C₂RhTa₄ in Cmcm
functional: DFT (r2SCAN)
plasma frequency ωp: 3.43 eV
square root of the mean-square Fermi velocity: 3.71 ×10⁵ m/s
ρ0λ product: 16.7 ×10⁻¹⁶ Ω m²
lowest Drude plasma frequency: 2.71 eV
ωp,max: 4.39 eV
product of resistivity and electron mean free path along the most favourable axis: 10.7 ×10⁻¹⁶ Ω m²

CoNiSb₂Zr₂ in I-42d
functional: DFT (r2SCAN)
bulk elastic modulus: 139 GPa